{"compound": "MgNi4As2", "space_group": "P42/mnm, #136", "system": "(001) surface, 7.3 Å film", "method": "r²SCAN", "specific surface energy [J/m^2]": 1.52}
{"compound": "ScAgTe2", "space_group": "P-421m", "system": "(001) surface, 4.6 Å film", "method": "HSE", "specific surface energy [J/m^2]": 0.14}
{"compound": "Mo5Pt4", "space_group": "I4/mmm, #139", "system": "(110) surface, 17.7 Å film", "method": "MEAM (force field)", "specific surface energy [J/m^2]": 2.36}
{"compound": "α-CTa2", "system": "(11-20) surface, 6.2 Å film", "method": "PET-MAD-S 1.6 (machine-learned potential)", "specific surface energy [J/m^2]": 3.83}